Calculated properties

1. (010) double perovskite Ca2NiWO6 surface, 8.3 Å film: HSE06 net magnetization 0.20 μ_B/atom